| crystal | case | method | remark | mean static permittivity (at fixed strain) | static permittivity normal to the film (at fixed strain, with its long axis in the film's plane and its twofold axis in the film's plane) | mean optical permittivity | lowest principal static permittivity (at fixed strain) | middle principal static permittivity (at fixed strain) | highest principal static permittivity (at fixed strain) |
|---|---|---|---|---|---|---|---|---|---|
| ZrO2 with the monoclinic P21/c structure and 6.25% cationic substitution by Ge | epitaxially strained to the (001) plane of the polar phase at +2% biaxial strain, in its own lowest-energy orientation, single Zr30Ge2O64 SQS | DFT (PBEsol) | not checked against measurements | 20.7 | 23.2 | 5.26 | 17.8 | 21.1 | 23.2 |